First-principles data

We ran GGA-PBEsol on La4PdCu3 [Pmm2, No. 25] and found that its magnetic moment is 0.00 Bohr magnetons per atom.
We ran r2SCAN+rVV10 on SrBi2O6 [P-31m, No. 162] and found that its magnetic moment is 0.00 Bohr magnetons per atom.
When HfOsSi [P-62m, No. 189] is calculated with r²SCAN, the bulk modulus K is 236 GPa.
When Ca3PdCu [R3, No. 146] is calculated with r²SCAN, the bulk modulus K is 35 GPa.
When Bi2CoTcO6 [C2/c] is calculated with r2SCAN+U, the magnetic moment is 0.00 Bohr magnetons per atom.
When Ba3(BO3)As [P63/mmc] is calculated with r2SCAN+rVV10, the magnetic moment is 0.00 Bohr magnetons per atom.
When the ScCoGe (101) surface [Pnma, No. 62] is calculated with r²SCAN, the surface energy γ is 1.43 J/m².
When defect chalcopyrite ZnGa2Te4 is calculated with r²SCAN, the shear modulus is 22.1 GPa and the elastic modulus is 54.6 GPa.